DFT results

According to PET-MAD-S 1.6 (machine-learned potential), a neutral Ti-on-Sb antisite in Ti3W3Sb2 [R32] (32-atom cell, from the pure elements) has a defect formation energy of 0.40 eV. At the DFT (PBE) level, the (010) facet of clinosafflorite (cobalt diarsenide) (8.7-Å-thick slab) (remark: doubtful: it includes the strain energy of another functional's geometry) shows an E_surf of 1.28 J/m^2. At the PBE+D3(BJ) level, niobium at the hafnium position in 1T-hafnium diselenide [P-3m1, No. 164] (substituted fraction x = 1/9) (remark: doubtful) shows a net spin magnetization integrated over the cell of 0.379 μ_B and a largest local magnetic moment (spin contribution) of 0.165 μ_B. According to DFT-LDA, Sn3SSe5 [P31m, No. 157] has a lowest optical phonon frequency at Γ (imaginary shown as negative) of 46.64 cm^-1. According to rev-vdW-DF2, Ge2SSe [Pmc21, No. 26] has a cell parameter a of 3.788 Å, a cell length b of 4.341 Å, a c of 10.79 Å, a calculated density of 4.799 g cm⁻³, a mean NN distance of 2.486 Å and an avg. interlayer spacing of 5.393 Å. At the AM05 level, Sn3Si5 [P1, No. 1] shows a cell volume per atom of 25.3 A^3/atom. At the PW91 level, Ba4ZnCd3O4Se4 [Pm] shows a CBM effective mass of 0.28 m₀. According to DFT (PBE), a (110) film of gallium arsenide (GaAs) (thickness: approx. 10 Å) has an electron affinity of 4.08 eV.